Calculated properties

cubic ZrIrZnIn (No. 216) by PBEsol -> lowest ω_opt(Γ) (< 0 if imaginary) 100.7 1/cm